Computed values

rev-vdW-DF2//r2SCAN+rVV10 gives the etch step H2O2(g) → H2O (near the surface, with no covalent bond to it) + O (on the site's neighbour Ge and a further Ge), with the surface's Ge-Ge parted (the first reaction of H2O2 near the Si-Ge back bond of (*Ge)(*GeH)(*Si)SiH) on Si0.5Ge0.5(100)-(2×1), with one H on each dimer atom (near the site: one Ge that starts bonded to Si at 2.40, Ge at 2.43, Ge at 2.45 and Ge at 2.45 Å, 1.22 nm² cell) (remark: r2SCAN+rVV10 missed its lab check on barriers; another bond may react more easily; one random arrangement of the alloy) a reaction barrier measured from the adsorbed initial state of 0.55 eV, a relative TS energy (separated reactants = 0) of 0.25 eV and an E$_{a}$,overall (largest value of later-state energy minus earlier-state energy) of 0.55 eV. DFT (PBEsol) gives In at the Mo(110)/TiN(111) coincidence interface with N-terminated TiN (one impurity atom per 0.98 nm², near-coincidence match of 14:13 surface cells, in-plane rotation 0.8°, misfit accommodated by straining TiN 0.2% and -2.7%) (remark: the same calculation in r2SCAN missed its lab check; an idealized interface, with no sites tried inside the TiN; the fracture surfaces are metastable) a Δ(2γ_int) per solute atom in the Rice-Wang model, solute on the Mo fracture surface (negative = embrittling) of -2.19 eV. DFT (r2SCAN) gives Zn2SnO4 (P4122) with H on 3.12% of the O sites (1.5×10²¹ cm⁻³) (periodic array of neutral dopants, site beside 3 Zn and 1 Sn, at the undoped r2SCAN lattice, site symmetry 1, no spin-orbit coupling) (remark: the same calculation in HSE06 missed its lab check) a m*$_{e}$,opt of 0.570 m_0 and an unscreened plasma frequency of 1.93 eV. rev-vdW-DF2 gives the band of the O-H stretch of hydrogen-bonded OH bonded to Si (one mode per cell) at the reacting site after the step O-H* + (O)2Hf(NEtMe)2* → (O)3Hf(NEtMe)* + HNEtMe (earlier: Hf(NEtMe)4 binds at O-H and loses NEtMe as HNEtMe, then the grafted group loses NEtMe as HNEtMe to another O-H) on amorphous SiO$_{2}$ with a surface OH density of 4.1 nm⁻² (cell area 1.5 nm²) (remark: one small patch, and a learned potential made the glass; the product may have lower forms) an average length of the bonds undergoing the stretching vibration of 0.986 angstrom.